Simulation summary

α-PdCl2, on the lattice of CrCl2 | PBEsol | mean distance to the closest neighbouring atom: 2.334 Å | mean bond length between the Pd site and its 4 nearest neighbours: 2.334 Å
Pd3Ni4 (R-3m), no spin | PBE (remark: doubtful) | density of states within about 0.4 eV of the Fermi energy: 1.964 states/eV per atom
W3NbS8 (P-6m2), +2% uniaxial strain along [0001] | r2SCAN | density of states within about 0.4 eV of the Fermi energy: 0.183 states/eV per atom
ordered Na0.5Li0.5TaO3 (R3) | PBE | directionally averaged hole effective mass (harmonic mean): 2.788 m0
ordered Hg0.4Mg0.6S0.8Se0.2 (R3m), -1% biaxial strain in the (0001) plane | PBEsol | strain energy: 1.371 meV atom⁻¹ | ⟨σ∥⟩ (tension positive): -0.869 GPa
NiCoRuSi6 (I4mm), at 6 GPa | r2SCAN | unit-cell parameter a: 3.731 Å | c-axis lattice parameter: 16.76 Å | density ρ: 5.511 g/cm³ | mean distance to the closest neighbouring atom: 2.296 Å | smallest first-neighbour distance of cobalt: 2.263 Å | maximum distance from Co to its first-shell neighbors: 2.289 Å
rocksalt PbSe (Fm-3m), +2% biaxial strain in the (001) plane | PBE+rVV10L | computed minimum direct band gap: 0.416 eV [measured: unstrained PbSe (rocksalt, Fm-3m): smallest direct gap = 0.29 eV (300 K, direct)]
MgNaF3 (Pnma) | r2SCAN (remark: without LO-TO splitting) | top zone-centre optical mode: 500 cm^-1
TiMgO3 (R3m) | rigid-ion Morse (force field) (remark: doubtful: the cell is unstable against strain in DFT) | G_Hill: 31.20 GPa | VRH-averaged elastic modulus E: 87.14 GPa | Poisson's ratio (Hill): 0.397
Sn4InCuAu2 (P2/m) | r²SCAN+D3(BJ) | density of states within about 0.2 eV of the Fermi energy: 0.401 states/eV per atom
Co8NbW2Ti (R3m) | r2SCAN (remark: doubtful) | cell volume per atom: 12 A^3/atom
ordered GaP0.125As0.75Sb0.125 (Pmm2), -1% biaxial strain in the (001) plane | GFN1-xTB (tight binding) | cell volume per atom: 24 A^3/atom
CuCdZn4O6 (Cm) | SevenNet-l3i5 (machine-learned potential) | formation energy per atom: -1.1 eV per atom
ScGe2TaS6 (Fm-3m) | PBEsol | density ρ: 4.253 g/cm³ | mean distance to the closest neighbouring atom: 2.577 Å | unit-cell parameter a: 9.583 Å | mean bond length between the Ge site and its 12 nearest neighbours: 3.388 Å
ZnMg2O3 (Immm), +3% biaxial strain in the (001) plane | PBEsol | conduction-band effective mass: 0.28 m0
ordered SrHf0.5Zr0.5O3 (P4/mbm), +1.2% biaxial strain in the (001) plane | PBE (remark: doubtful) | directionally averaged hole effective mass (harmonic mean): 2.362 m0
FeBe2BaO4 (P-62c) | r2SCAN | maximum local spin moment: 3.560 Bohr magnetons
CuAsF4 (Cmmm), at 12 GPa | PBEsol | cell volume per atom: 12 A^3/atom
TaZrGe2 (Pmm2) | LDA | density of states within about 0.2 eV of the Fermi energy: 0.459 states/eV per atom | mean Fermi speed: 5.877 10⁵ m/s
HfZrSe3Te (P3m1), -1.5% biaxial strain in the (0001) plane | r²SCAN+D3(BJ) | unit-cell parameter a: 3.756 Å | c-axis lattice parameter: 12.77 Å | density ρ: 6.750 g/cm³ | mean distance to the closest neighbouring atom: 2.699 Å | smallest first-neighbour distance of selenium: 2.638 Å | maximum distance from Se to its first-shell neighbors: 2.686 Å
InSbSe2Te, nanosheet, on the lattice of BiSbSe2Te | HSE06 (remark: doubtful) | electron affinity: 4.6 eV
YAlO3 (R-3c) | PBEsol (remark: doubtful: it includes the strain energy of another functional's geometry) | energy relative to the Pm-3m phase: -103.1 meV atom⁻¹
NbRuSr2O6 (P4/mmm) | r2SCAN (remark: doubtful) | spin polarization near EF: -77.10 %
VReS2Se2 (P-6m2) | rev-vdW-DF2 | net spin moment: 0.2 Bohr magnetons per atom